Simulation summary

Formula & Space group & Theory & Average volume per atom [Å3/atom] \\
\hline
triclinic MnAuSi₂ & P1 & DFT (r2SCAN) & 13.7 \\